{"formula": "Sn3Ge2SiN8", "sg": "Pm", "case": "+2% biaxial strain in the (001) plane", "xc": "PET-OMat-S (machine-learned potential)", "strain energy [meV/atom]": 7.954, "average in-plane stress (σxx + σyy)/2 (tensile > 0) [GPa]": 4.330}